Relaxed structures from a DFT study of interstitial Zr at the Frank partial of vacancy type in Si (Fd-3m)

They can include metastable forms and reference structures, such as a clean host or a free molecule. Learned potentials proposed many of the starting structures, and made any amorphous part.

The defect in the dipole's cell (Si616Zr), relaxed in r2SCAN:
617
Lattice="21.269 -20.057 -2.2998 19.0102 20.057 1.6686 0 0 15.3992" pbc="T T T"
Si 34.046 -6.083 -0.58
Si 34.063 -3.695 -0.595
Si 29.568 -3.339 -0.599
Si 36.282 -2.796 -0.604
Si 31.868 -7.085 -0.549
Si 22.991 -13.389 -0.355
Si 23.021 -11.039 -0.363
Si 29.715 -10.611 -0.447
Si 25.249 -10.177 -0.394
Si 25.277 -7.823 -0.399
Si 20.742 -7.293 -0.359
Si 27.467 -6.849 -0.44
Si 20.733 -4.988 -0.358
Si 27.466 -4.49 -0.428
Si 22.933 -4.217 -0.366
Si 18.607 -1.134 -0.381
Si 18.431 -17.28 -0.317
Si 20.705 -16.525 -0.333
Si 20.735 -14.175 -0.331
Si 16.199 -13.289 -0.286
Si 16.21 -10.933 -0.285
Si 18.489 -10.327 -0.324
Si 18.504 -8.011 -0.336
Si 14.023 -6.868 -0.29
Si 14.041 -4.536 -0.33
Si 16.348 -4.164 -0.348
Si 22.764 -1.938 -0.302
Si 11.76 -9.691 -0.183
Si 11.732 -7.306 -0.157
Si 24.882 -1.138 -0.213
Si 24.668 1.12 -0.187
Zr 29.391 1.455 -0.195
Si 7.355 -6.035 -0.078
Si 7.391 -3.622 -0.038
Si 9.662 -2.878 -0.044
Si 0.57 0.393 0.034
Si 2.817 -0.378 0.052
Si 7.313 0.441 0.135
Si 9.548 -0.346 0.243
Si 32.954 -2.942 1.344
Si 13.187 -1.364 1.269
Si 33.094 -0.525 1.302
Si 39.703 -0.379 1.32
Si 30.824 -0.041 1.266
Si 37.457 0.391 1.308
Si 30.731 -6.365 1.383
Si 30.749 -3.944 1.367
Si 15.466 -1.137 1.423
Si 32.889 3.713 1.413
Si 32.942 6.117 1.433
Si 26.368 -13.263 1.54
Si 26.395 -10.889 1.527
Si 28.579 -9.899 1.486
Si 28.614 -7.514 1.48
Si 24.134 -7.131 1.536
Si 24.144 -4.797 1.546
Si 26.337 -3.834 1.524
Si 15.437 1.127 1.521
Si 30.573 3.257 1.492
Si 28.535 7.427 1.526
Si 28.511 9.799 1.532
Si 21.857 -17.286 1.589
Si 24.115 -16.489 1.577
Si 17.319 -14.119 1.629
Si 24.138 -14.128 1.567
Si 19.596 -13.419 1.6
Si 19.625 -11.079 1.596
Si 21.88 -10.311 1.567
Si 15.117 -10.074 1.648
Si 21.905 -7.977 1.561
Si 15.114 -7.733 1.63
Si 17.404 -7.232 1.592
Si 17.426 -4.936 1.578
Si 19.644 -4.221 1.569
Si 12.969 -3.648 1.593
Si 19.618 -1.916 1.555
Si 26.229 -1.511 1.645
Si 21.76 -1.143 1.611
Si 17.544 1.949 1.59
Si 23.95 4.202 1.633
Si 26.252 4.592 1.617
Si 26.258 6.929 1.598
Si 21.785 8.046 1.645
Si 21.799 10.365 1.647
Si 24.077 10.994 1.613
Si 24.092 13.354 1.627
Si 12.844 -10.617 1.724
Si 21.7 1.159 1.661
Si 17.362 4.227 1.67
Si 12.776 4.413 1.735
Si 19.561 5.008 1.655
Si 19.549 7.315 1.667
Si 14.994 7.799 1.71
Si 15.026 10.157 1.717
Si 17.251 11.04 1.686
Si 17.281 13.392 1.69
Si 19.535 14.189 1.667
Si 19.563 16.539 1.678
Si 21.835 17.296 1.667
Si 8.41 -6.97 1.833
Si 10.658 -6.354 1.793
Si 10.664 -3.938 1.839
Si 27.999 0.109 1.845
Si 23.842 1.933 1.773
Si 12.804 6.789 1.752
Si 10.571 10.574 1.77
Si 3.975 -3.544 1.916
Si 6.245 -2.793 1.904
Si 10.693 3.141 1.932
Si 6.228 3.659 1.938
Si 6.239 6.05 1.912
Si 8.419 7.045 1.877
Si 6.194 -0.383 2.035
Si 3.956 0.411 1.988
Si 3.991 2.802 1.951
Si 10.566 0.678 2.224
Si 29.735 -0.938 3.122
Si 12.609 -0.118 3.136
Si 36.358 -0.4 3.244
Si 34.137 0.391 3.226
Si 31.87 -7.086 3.313
Si 34.048 -6.083 3.285
Si 34.069 -3.696 3.277
Si 29.607 -3.32 3.33
Si 36.291 -2.797 3.251
Si 34.031 2.817 3.3
Si 36.298 3.57 3.284
Si 29.716 -10.611 3.407
Si 27.469 -6.837 3.418
Si 27.493 -4.476 3.435
Si 16.46 -1.898 3.369
Si 14.226 1.582 3.439
Si 29.589 4.146 3.432
Si 29.61 6.514 3.45
Si 31.874 7.058 3.37
Si 18.439 -17.277 3.534
Si 20.71 -16.523 3.519
Si 20.739 -14.174 3.52
Si 22.994 -13.387 3.496
Si 23.024 -11.037 3.488
Si 18.483 -10.335 3.526
Si 25.252 -10.174 3.457
Si 18.503 -8.016 3.513
Si 25.282 -7.82 3.455
Si 20.744 -7.291 3.49
Si 20.742 -4.983 3.488
Si 14.04 -4.538 3.52
Si 16.346 -4.165 3.501
Si 22.945 -4.205 3.474
Si 22.824 -1.919 3.512
Si 18.603 -1.135 3.468
Si 24.952 -1.11 3.547
Si 18.547 1.164 3.518
Si 27.316 3.686 3.537
Si 25.172 7.79 3.531
Si 25.169 10.134 3.529
Si 27.437 10.707 3.477
Si 16.184 -13.316 3.561
Si 16.2 -10.952 3.563
Si 14.022 -6.87 3.56
Si 24.953 1.155 3.649
Si 20.686 1.94 3.574
Si 13.976 3.865 3.634
Si 20.657 4.246 3.573
Si 16.165 4.817 3.605
Si 22.874 4.969 3.564
Si 16.161 7.143 3.626
Si 22.887 7.268 3.565
Si 18.385 7.996 3.598
Si 18.403 10.328 3.605
Si 20.654 11.103 3.578
Si 13.914 13.245 3.648
Si 20.681 13.442 3.586
Si 16.136 14.132 3.619
Si 22.956 14.15 3.561
Si 16.158 16.496 3.62
Si 18.414 17.301 3.607
Si 11.759 -9.695 3.666
Si 11.732 -7.31 3.693
Si 27.258 1.36 3.704
Si 11.669 7.48 3.691
Si 11.707 9.865 3.691
Si 13.886 10.871 3.65
Si 7.354 -6.034 3.773
Si 7.39 -3.621 3.813
Si 9.661 -2.877 3.806
Si 9.56 6.315 3.802
Si 2.818 -0.376 3.902
Si 0.572 0.394 3.885
Si 7.364 2.876 3.867
Si 9.548 3.887 3.851
Si 7.31 0.443 3.985
Si 9.546 -0.345 4.093
Si 30.772 0.32 4.954
Si 13.182 -1.364 5.117
Si 32.997 -0.449 5.102
Si 30.771 -3.981 5.237
Si 32.924 -2.895 5.187
Si 39.72 -0.379 5.182
Si 37.482 0.395 5.173
Si 30.61 2.916 5.227
Si 32.882 3.655 5.237
Si 28.579 -9.897 5.34
Si 28.616 -7.513 5.335
Si 30.742 -6.385 5.259
Si 15.46 -1.137 5.271
Si 32.918 6.082 5.272
Si 21.858 -17.286 5.442
Si 24.116 -16.489 5.429
Si 24.139 -14.127 5.418
Si 19.592 -13.422 5.449
Si 26.368 -13.262 5.392
Si 19.622 -11.083 5.446
Si 26.396 -10.888 5.378
Si 21.876 -10.315 5.417
Si 21.899 -7.982 5.411
Si 17.401 -7.237 5.44
Si 24.126 -7.138 5.385
Si 17.425 -4.939 5.425
Si 24.128 -4.809 5.395
Si 19.645 -4.223 5.414
Si 26.317 -3.863 5.374
Si 12.967 -3.649 5.442
Si 19.64 -1.917 5.388
Si 21.79 -1.148 5.43
Si 15.433 1.127 5.368
Si 17.539 1.95 5.435
Si 26.263 6.917 5.446
Si 28.539 7.423 5.38
Si 28.512 9.793 5.394
Si 17.314 -14.123 5.478
Si 15.109 -10.088 5.495
Si 15.11 -7.743 5.478
Si 26.106 -1.564 5.509
Si 21.746 1.153 5.479
Si 23.901 1.91 5.547
Si 17.362 4.227 5.517
Si 23.951 4.188 5.485
Si 26.249 4.579 5.459
Si 19.56 5.009 5.501
Si 19.547 7.315 5.516
Si 21.784 8.046 5.493
Si 21.798 10.365 5.496
Si 17.25 11.041 5.536
Si 24.077 10.993 5.462
Si 17.281 13.393 5.54
Si 24.092 13.354 5.476
Si 19.534 14.19 5.517
Si 19.563 16.54 5.529
Si 21.835 17.299 5.517
Si 12.835 -10.636 5.57
Si 10.657 -6.356 5.642
Si 12.776 4.414 5.585
Si 12.803 6.79 5.603
Si 14.993 7.799 5.561
Si 15.026 10.157 5.569
Si 10.571 10.573 5.626
Si 8.408 -6.97 5.685
Si 10.663 -3.94 5.688
Si 8.419 7.045 5.73
Si 3.974 -3.541 5.765
Si 6.244 -2.789 5.753
Si 27.728 0.148 5.76
Si 3.954 0.411 5.841
Si 3.99 2.803 5.802
Si 10.693 3.142 5.782
Si 6.228 3.658 5.79
Si 6.239 6.05 5.763
Si 6.193 -0.38 5.886
Si 10.566 0.679 6.073
Si 29.714 -0.681 6.811
Si 12.607 -0.119 6.985
Si 34.094 0.398 7.045
Si 34.045 -6.066 7.13
Si 34.056 -3.667 7.115
Si 29.596 -3.16 7.104
Si 36.286 -2.794 7.099
Si 36.328 -0.398 7.078
Si 34.023 2.816 7.148
Si 36.293 3.568 7.132
Si 31.879 -7.096 7.175
Si 16.467 -1.899 7.209
Si 29.621 3.982 7.206
Si 31.865 7.03 7.213
Si 22.993 -13.385 7.345
Si 23.025 -11.033 7.337
Si 29.717 -10.612 7.259
Si 25.255 -10.164 7.307
Si 25.289 -7.804 7.303
Si 20.736 -7.298 7.339
Si 27.48 -6.806 7.266
Si 20.73 -4.991 7.338
Si 27.512 -4.428 7.276
Si 16.346 -4.166 7.348
Si 22.93 -4.216 7.325
Si 18.612 -1.137 7.3
Si 18.563 1.163 7.35
Si 14.223 1.581 7.286
Si 29.62 6.411 7.252
Si 27.436 10.706 7.327
Si 18.428 -17.278 7.385
Si 20.703 -16.524 7.369
Si 20.736 -14.174 7.37
Si 16.179 -13.321 7.411
Si 16.196 -10.957 7.413
Si 18.478 -10.34 7.375
Si 18.497 -8.022 7.363
Si 14.02 -6.874 7.407
Si 14.039 -4.541 7.368
Si 22.769 -1.935 7.372
Si 24.879 -1.117 7.424
Si 20.708 1.936 7.391
Si 27.315 3.686 7.385
Si 20.654 4.242 7.418
Si 22.868 4.964 7.407
Si 22.886 7.264 7.41
Si 25.171 7.785 7.373
Si 18.383 7.996 7.446
Si 25.168 10.131 7.376
Si 20.653 11.104 7.426
Si 20.68 13.443 7.436
Si 22.954 14.155 7.407
Si 11.757 -9.704 7.511
Si 11.729 -7.316 7.54
Si 24.846 1.15 7.516
Si 13.978 3.864 7.483
Si 16.166 4.817 7.454
Si 16.16 7.142 7.476
Si 11.669 7.478 7.543
Si 11.708 9.864 7.546
Si 18.402 10.328 7.454
Si 13.887 10.868 7.505
Si 13.918 13.241 7.505
Si 16.139 14.13 7.472
Si 16.162 16.494 7.473
Si 18.417 17.3 7.46
Si 7.352 -6.026 7.618
Si 27.123 1.387 7.629
Si 7.389 -3.616 7.661
Si 9.662 -2.876 7.654
Si 0.576 0.394 7.746
Si 7.365 2.876 7.718
Si 9.549 3.887 7.702
Si 9.561 6.314 7.654
Si 2.821 -0.377 7.759
Si 7.312 0.442 7.836
Si 9.548 -0.345 7.943
Si 30.72 0.351 8.809
Si 32.958 -0.433 8.936
Si 30.732 -3.899 9.041
Si 32.911 -2.875 9.032
Si 13.193 -1.364 8.966
Si 39.697 -0.378 9.029
Si 37.446 0.393 9.019
Si 30.724 -6.336 9.082
Si 15.474 -1.137 9.117
Si 30.608 2.907 9.101
Si 32.877 3.653 9.09
Si 32.914 6.076 9.122
Si 26.367 -13.259 9.24
Si 26.396 -10.884 9.226
Si 28.577 -9.89 9.187
Si 28.615 -7.5 9.179
Si 24.122 -7.14 9.234
Si 24.122 -4.812 9.242
Si 26.312 -3.864 9.218
Si 19.608 -1.921 9.241
Si 15.438 1.128 9.208
Si 28.547 7.371 9.194
Si 28.517 9.761 9.224
Si 21.854 -17.286 9.291
Si 24.114 -16.488 9.278
Si 17.31 -14.126 9.329
Si 24.138 -14.126 9.267
Si 19.589 -13.424 9.299
Si 19.619 -11.085 9.295
Si 21.874 -10.317 9.266
Si 15.106 -10.09 9.345
Si 21.895 -7.984 9.26
Si 15.106 -7.745 9.327
Si 17.396 -7.24 9.29
Si 17.419 -4.943 9.275
Si 19.636 -4.227 9.265
Si 12.97 -3.648 9.291
Si 21.747 -1.149 9.287
Si 21.69 1.151 9.334
Si 17.546 1.947 9.269
Si 23.94 4.191 9.332
Si 26.241 4.583 9.301
Si 19.561 5.007 9.349
Si 26.258 6.919 9.291
Si 21.781 8.045 9.337
Si 21.797 10.365 9.343
Si 24.073 11.002 9.302
Si 24.09 13.36 9.321
Si 12.831 -10.636 9.419
Si 26.068 -1.573 9.363
Si 23.828 1.919 9.411
Si 17.363 4.224 9.365
Si 12.778 4.41 9.434
Si 19.546 7.314 9.362
Si 14.995 7.796 9.412
Si 15.029 10.154 9.421
Si 17.253 11.039 9.387
Si 17.284 13.391 9.392
Si 19.536 14.189 9.368
Si 19.565 16.539 9.381
Si 21.836 17.297 9.369
Si 8.41 -6.966 9.522
Si 10.659 -6.353 9.488
Si 10.665 -3.937 9.536
Si 12.807 6.784 9.453
Si 10.576 10.566 9.485
Si 3.976 -3.544 9.617
Si 6.245 -2.791 9.604
Si 27.68 0.139 9.609
Si 10.695 3.139 9.632
Si 6.229 3.658 9.64
Si 6.239 6.05 9.614
Si 8.42 7.044 9.581
Si 6.196 -0.382 9.737
Si 3.96 0.411 9.693
Si 3.992 2.802 9.653
Si 10.572 0.677 9.924
Si 29.667 -0.671 10.669
Si 12.617 -0.118 10.833
Si 36.277 -2.794 10.948
Si 36.293 -0.397 10.932
Si 34.042 0.392 10.907
Si 31.872 -7.086 10.992
Si 34.041 -6.063 10.972
Si 34.046 -3.665 10.958
Si 29.582 -3.151 10.958
Si 34.01 2.812 11.004
Si 36.285 3.564 10.987
Si 29.717 -10.612 11.101
Si 27.478 -6.804 11.113
Si 27.505 -4.425 11.122
Si 16.466 -1.897 11.067
Si 14.238 1.58 11.135
Si 29.593 3.998 11.064
Si 29.613 6.422 11.101
Si 31.862 7.03 11.061
Si 18.424 -17.278 11.238
Si 20.701 -16.524 11.219
Si 20.736 -14.174 11.219
Si 22.993 -13.385 11.194
Si 23.025 -11.033 11.186
Si 18.477 -10.341 11.225
Si 25.254 -10.163 11.155
Si 18.494 -8.022 11.212
Si 25.287 -7.804 11.151
Si 20.733 -7.3 11.188
Si 20.726 -4.994 11.187
Si 14.04 -4.537 11.218
Si 16.346 -4.165 11.199
Si 22.925 -4.22 11.174
Si 22.732 -1.941 11.221
Si 18.61 -1.135 11.165
Si 18.531 1.163 11.203
Si 20.665 1.941 11.243
Si 27.291 3.693 11.23
Si 25.16 7.814 11.205
Si 25.164 10.151 11.214
Si 27.435 10.712 11.151
Si 16.179 -13.319 11.262
Si 16.194 -10.955 11.263
Si 14.023 -6.868 11.257
Si 24.833 -1.116 11.268
Si 13.979 3.861 11.333
Si 20.653 4.247 11.269
Si 16.168 4.812 11.303
Si 22.87 4.97 11.261
Si 16.164 7.138 11.326
Si 22.881 7.27 11.258
Si 18.387 7.993 11.296
Si 18.405 10.326 11.305
Si 20.655 11.102 11.276
Si 13.917 13.25 11.348
Si 20.682 13.441 11.286
Si 16.139 14.132 11.322
Si 22.957 14.151 11.259
Si 16.158 16.497 11.322
Si 18.413 17.301 11.31
Si 11.76 -9.691 11.358
Si 11.732 -7.306 11.389
Si 24.794 1.15 11.36
Si 27.063 1.397 11.442
Si 11.674 7.469 11.393
Si 11.716 9.852 11.394
Si 13.888 10.872 11.351
Si 7.355 -6.035 11.468
Si 7.391 -3.622 11.51
Si 9.663 -2.878 11.504
Si 9.563 6.311 11.502
Si 2.818 -0.378 11.604
Si 0.57 0.394 11.588
Si 7.367 2.874 11.567
Si 9.55 3.884 11.551
Si 7.316 0.441 11.686
Si 9.551 -0.346 11.793
Si 30.668 0.252 12.696
Si 13.189 -1.363 12.817
Si 32.935 -0.455 12.825
Si 30.735 -6.369 12.915
Si 30.747 -3.952 12.864
Si 32.913 -2.9 12.893
Si 39.697 -0.379 12.871
Si 37.447 0.393 12.859
Si 28.579 -9.898 13.031
Si 28.616 -7.513 13.021
Si 15.468 -1.137 12.971
Si 30.579 3.011 12.994
Si 32.877 3.658 12.952
Si 32.911 6.086 12.975
Si 28.53 7.44 13.012
Si 21.856 -17.287 13.138
Si 24.115 -16.489 13.126
Si 24.137 -14.128 13.115
Si 19.59 -13.423 13.148
Si 26.367 -13.262 13.088
Si 19.62 -11.083 13.145
Si 26.395 -10.888 13.074
Si 21.875 -10.317 13.115
Si 21.894 -7.984 13.109
Si 17.404 -7.232 13.141
Si 24.121 -7.142 13.082
Si 17.425 -4.935 13.126
Si 24.116 -4.813 13.093
Si 19.643 -4.221 13.118
Si 26.304 -3.866 13.064
Si 12.97 -3.648 13.142
Si 19.623 -1.916 13.104
Si 15.44 1.127 13.069
Si 17.548 1.948 13.137
Si 26.243 4.654 13.121
Si 26.246 6.974 13.119
Si 28.51 9.808 13.059
Si 17.311 -14.122 13.181
Si 15.118 -10.073 13.195
Si 15.114 -7.731 13.177
Si 25.99 -1.582 13.217
Si 21.767 -1.142 13.159
Si 21.656 1.159 13.178
Si 17.362 4.225 13.218
Si 23.948 4.206 13.189
Si 19.56 5.007 13.201
Si 19.549 7.314 13.216
Si 21.784 8.046 13.191
Si 21.799 10.365 13.194
Si 17.254 11.038 13.236
Si 24.077 10.995 13.158
Si 17.284 13.391 13.24
Si 24.092 13.355 13.175
Si 19.536 14.188 13.217
Si 19.564 16.539 13.229
Si 21.836 17.296 13.218
Si 12.843 -10.609 13.27
Si 10.659 -6.354 13.341
Si 27.601 0.113 13.349
Si 23.784 1.936 13.25
Si 12.779 4.408 13.285
Si 12.808 6.782 13.304
Si 14.996 7.794 13.259
Si 15.03 10.153 13.266
Si 10.573 10.572 13.316
Si 8.41 -6.97 13.378
Si 10.665 -3.938 13.387
Si 8.42 7.043 13.427
Si 3.976 -3.545 13.466
Si 6.246 -2.794 13.453
Si 3.958 0.41 13.538
Si 3.992 2.802 13.501
Si 10.695 3.139 13.482
Si 6.229 3.658 13.488
Si 6.239 6.05 13.461
Si 6.195 -0.383 13.584
Si 10.57 0.677 13.774
Si 29.519 -0.985 14.365
Si 12.612 -0.119 14.686
Si 36.309 -0.398 14.773
Si 34.068 0.391 14.762
Si 36.278 3.567 14.839
Si 16.464 -1.896 14.918
Si 34 2.816 14.873
Si 29.606 6.595 14.935
Si 31.888 7.063 14.917
Si 14.231 1.58 14.99
Si 27.297 3.805 15.033
Si 29.632 4.255 14.954
Si 27.436 10.707 15.015
Si 18.551 1.166 15.069
Si 26.862 1.53 15.121
Si 20.691 1.942 15.122
Si 20.652 4.247 15.123
Si 22.866 4.973 15.113
Si 22.886 7.272 15.113
Si 25.171 7.797 15.076
Si 18.387 7.995 15.148
Si 25.167 10.139 15.077
Si 20.656 11.102 15.127
Si 20.682 13.441 15.136
Si 22.957 14.15 15.11
Si 13.979 3.862 15.185
Si 16.167 4.815 15.155
Si 16.163 7.141 15.176
Si 11.67 7.478 15.239
Si 11.708 9.864 15.237
Si 18.405 10.327 15.155
Si 13.887 10.869 15.195
Si 13.915 13.244 15.189
Si 16.137 14.131 15.168
Si 16.156 16.496 15.168
Si 18.412 17.3 15.157
Si 7.365 2.875 15.416
Si 9.549 3.886 15.4
Si 9.561 6.314 15.351
